Computed values

* C9H12Br2CuN4O3 (P-1, No. 2): r2SCAN+rVV10 average Cu Bader charge 1.10 e, average C Bader charge 0.54 e, average O Bader charge -1.18 e, average N Bader charge -1.10 e, average H Bader charge 0.27 e, average Br Bader charge -0.65 e
* CsRbNa2I4 (P2/m, No. 10): r2SCAN+rVV10 cell volume per atom 41.7 Å³ per atom
* Na2Tl3GaBr6 (C2/m, No. 12): r2SCAN+rVV10 bromine 4p occupation number per atom 5.5, VBM-referenced center of mass of the occupied Br 4p partial DOS -2.44 eV
* ScPdPtCu (F-43m, No. 216): r²SCAN copper 3d occupation number per atom 9.8, mean energy of the filled copper 3d states measured from the Fermi level -2.46 eV
* Ti2RhPtAl2 (P-6m2, No. 187): r²SCAN ρλ figure of merit along the worst transport axis 17.1 ×10⁻¹⁶ Ω m², transport spin polarisation -6 %
* Mn5(HAsO4)2(AsO4)2·4H2O (C2/c, No. 15): r2SCAN+U calculated Eg^dir 2.66 eV
* Sn3Sb4 (P-43m, No. 215): r2SCAN+rVV10 average Sn Bader charge 0.27 e, average Sb Bader charge -0.21 e
* Rb2KGdI6 (C2), 155Gd Mössbauer spectrum: r2SCAN+rVV10 Gd IS (vs. SmPd3 source) 0.54 mm/s, signed quadrupole coupling constant (QCC) of Gd -1.09 mm/s, zz component of the Gd electric-field-gradient tensor in its principal axis system -2.47 ×10²¹ V/m², electric field gradient asymmetry η at the gadolinium nucleus 0.77
* LiGaBr3 (P2_1/m, No. 11): r2SCAN+rVV10 bulk/shear modulus ratio 1.66, longitudinal wave speed cL 2.87 km s⁻¹, S-wave velocity VS 1.66 km s⁻¹, mean acoustic wave velocity 1.84 km s⁻¹, Debye temperature θD 184 K, theoretical minimum κL 0.39 W/(m·K)
* LaLuO3 (R-3): r2SCAN + SOC spin splitting ΔEVB 0.00 meV, k-linear spin-splitting coefficient of the valence band 0.00 eV Å, conduction-electron spin splitting 0.00 meV, conduction-band spin-splitting coefficient α 0.00 eV Å
* TlHgIrCl6 (P312, No. 149): r2SCAN+rVV10 shifted to the HSE06 gap refractive index perpendicular to the c axis at 589 nm 2.16, nc(589 nm) 2.07
* Sr3Fe2WO9 (C2/m, No. 12): r2SCAN+U average Sr Bader charge 1.63 e, average Fe Bader charge 1.91 e, average W Bader charge 3.18 e, average O Bader charge -1.32 e
* C8H6Br4 (P-1, No. 2): r2SCAN+rVV10 shifted to the HSE06 gap refractive index at 589 nm in a direction 19° from the a axis 1.72, principal refractive index at 589 nm (32° from b) 1.95, refractive index n for 589 nm light polarised at 27° to the c axis 2.10
* Ag2S (P212121): r²SCAN silver 4d occupation number per atom 9.8, mean energy of the filled silver 4d states measured from the Fermi level -3.94 eV, sulfur 3p occupation number per atom 4.9, mean energy of the filled sulfur 3p states measured from the Fermi level -3.27 eV
* Pt2NbGe (Pmma, No. 51): r²SCAN ε1 at 633 nm -2.1, optical dielectric constant (imaginary part, 633 nm) 27
* YSc2Zn3 (P4/mmm, No. 123): r²SCAN formation energy per atom -0.39 eV atom⁻¹
* Fe2Ni (Immm, No. 71): r²SCAN zz component of the Fe electric-field-gradient tensor in its principal axis system 0.30 ×10²¹ V/m², electric field gradient asymmetry η at the iron nucleus 0.10, zz component of the Ni electric-field-gradient tensor in its principal axis system -4.40 ×10²¹ V/m², electric field gradient asymmetry η at the nickel nucleus 0.79, size of the Ni NMR quadrupolar coupling CQ 17.2 MHz, Ni NQR frequency ν_NQR (highest line) 9.47 MHz
* Sr2RhTaO6 (Fm-3m, No. 225): r2SCAN + SOC electronic band gap at the r2SCAN+SOC level 1.71 eV
* C22H26O6S (Amm2, No. 38): r2SCAN+rVV10 H–O nearest-neighbor distance 0.97 Å, C–H nearest-neighbor distance 1.08 Å, minimum C–C interatomic distance 1.21 Å, C–O nearest-neighbor distance 1.44 Å, O–S nearest-neighbor distance 1.45 Å
* TaMo4Si3 (I4/mcm, No. 140): r²SCAN cell volume per atom 14.6 Å³ per atom
* MgCoF5 (P2_1/c, No. 14): r2SCAN+U cobalt 3d occupation number per atom 6.6, VBM-referenced center of mass of the occupied Co 3d partial DOS -4.33 eV, fluorine 2p occupation number per atom 5.7, VBM-referenced center of mass of the occupied F 2p partial DOS -2.15 eV
* KAgPb2 (Cmcm): r²SCAN cell volume per atom 30.4 Å³ per atom
* Y6Mg5Ge (Cmmm, No. 65): r²SCAN zz component of the Ge electric-field-gradient tensor in its principal axis system -1.75 ×10²¹ V/m², electric field gradient asymmetry η at the germanium nucleus 0.29, size of the Ge NMR quadrupolar coupling CQ 8.31 MHz, Ge NQR frequency ν_NQR (highest line) 1.38 MHz
* Rb2KHg2Cl7 (I4/mmm, No. 139): r2SCAN+rVV10 size of the K NMR quadrupolar coupling CQ 0.422 MHz, K NQR frequency ν_NQR (highest line) 0.211 MHz